Simulation summary

[r²SCAN] interstitial H in amorphous InGaZnO4 of low density (5.24 g/cm³), charge -1, as a hydroxyl whose O is bonded to Zn at 1.97 Å, In at 2.16 Å, In at 2.55 Å, with the next O 2.73 Å from H (remark: a learned potential made the glass; this method's wavenumbers just missed their lab check): harmonic O-H stretching frequency = 3707 cm-1, bond length d(O-H) = 0.968 Å, Bader net charge on hydrogen = 0.58 e